DD-RSH-CAM gives a Pb substitutional on Ge in ordered Ge0.25Si0.75 (P-4m2) (alloy with ordered site occupancies) (remark: this method missed its lab check) an only stable charge of 0.00 e.